DFT results

Compound	Symmetry	Theory	Electronic dielectric constant supplied to AMSET
HfGeTe4	Cmc21	perturbation theory (r2SCAN)	13.3